First-principles data

| Formula | Symmetry | Case | Theory | Result |
|---|---|---|---|---|
| BiTeI (bismuth telluroiodide) | P3m1, #156 | holes | HSE06 + SOC | thermoelectric power (TEP) at 300 K with doping of 1e+18 per cubic centimetre 397 μV/K; thermoelectric power (TEP) at 300 K with doping of 1e+19 per cubic centimetre 205 μV/K; thermoelectric power (TEP) at 300 K with doping of 1e+20 per cubic centimetre 76 μV/K; thermoelectric power (TEP) at 300 K with doping of 1e+21 per cubic centimetre 35 μV/K |
| monoclinic SiP2O7 | P21/c | electrons | r2SCAN + SOC | thermoelectric power (TEP) at 300 K with doping of 1e+18 per cubic centimetre -410 μV/K; thermoelectric power (TEP) at 300 K with doping of 1e+19 per cubic centimetre -219 μV/K; thermoelectric power (TEP) at 300 K with doping of 1e+20 per cubic centimetre -72 μV/K |
| InAsS3 | Cmc21 | holes | HSE06 + SOC | thermoelectric power (TEP) at 300 K with doping of 1e+18 per cubic centimetre 570 μV/K; thermoelectric power (TEP) at 300 K with doping of 1e+19 per cubic centimetre 373 μV/K; thermoelectric power (TEP) at 300 K with doping of 1e+20 per cubic centimetre 186 μV/K; thermoelectric power (TEP) at 300 K with doping of 1e+21 per cubic centimetre 62 μV/K |
| wolframite-type zinc tungstate | - | conduction electrons | r2SCAN + SOC | thermoelectric power (TEP) at 300 K with doping of 1e+18 per cubic centimetre -555 μV/K; thermoelectric power (TEP) at 300 K with doping of 1e+19 per cubic centimetre -358 μV/K; thermoelectric power (TEP) at 300 K with doping of 1e+20 per cubic centimetre -176 μV/K; thermoelectric power (TEP) at 300 K with doping of 1e+21 per cubic centimetre -61 μV/K |